Simulation summary

HSE06 run on cubic Y2O3 (space group #206), Ge-for-Y substitution complexed with an O vacancy (GeY–VO), charge -2, spin 1/2, on the Y site with 6 O at a mean 2.28 Å, about C1 symmetry, nucleus: Y with 5 O at 2.23 to 2.29 Å, 3.24 Å from the atom with the most spin (remark: the isotropic part lacks core polarization) finished: isotropic hyperfine constant a of yttrium-89 = -9.36 MHz, Y-89 axial HFCC b (A∥ = a_iso + 2b) = -1.54 MHz